{"compound": "Cd1 Co1 Mn1 Si1", "space_group": "No. 99", "system": "(1 1 0) facet, 5.8 Å film", "method": "r2SCAN+rVV10", "net moment [μB/atom]": 1.06}